Task: estimate the DFT (PBEsol) result for the band of the B-O stretch of O bonded to B and Si (mixed with the symmetric B-O stretch of OH bonded to B; one mode per cell) at the reacting site before the step B-O-H* + HfCl4 → B-O-HfCl3* + HCl (earlier: BCl3 binds at O-H and loses Cl as HCl, then H2O replaces the grafted group's Cl with OH, releasing HCl (twice)) on hydroxylated (101) face of α-cristobalite SiO2 with 4.9 OH nm⁻² present as single silanols (A_cell = 1.6 nm²) (remark: not checked against measurements).
Answer: infrared band strength per cell for out-of-plane polarisation 210 km/mol